DFT results

an O vacancy near the interface of HfO2/SiO2 on Si(001) (model 2), 3.1 Å into the amorphous HfO2 from interface 3, the second interface of SiO2 with HfO2, at a site bonded to 3 Hf by HISS (remark: one site in one model; a nearby site is lower; a lower state of another sort isn't counted; includes a wider rearrangement of the stack; not converged with the cell's size; a lower structure may be missing; the same calculation in HSE06 missed its lab check) -> defect level (+2/+1) above EV of silicon 0.71 eV